Computed values

- amorphous InGaZnO$_{4}$, O atom (bonded to 1 In, 1 Ga and 2 Zn; 3.33 Å from the defect) at interstitial H (charge -1; as H on metal; nearest metals Zn at 1.7 Å, Zn at 1.7 Å, In at 2.6 Å, Ga at 3.3 Å and Zn at 3.3 Å): DFT (r2SCAN) (remark: such values missed their lab check; a learned potential made the glass; usually not the lowest form at this charge) quadrupole coupling C_Q of ¹⁷O 2.05 MHz, field-gradient asymmetry η 0.42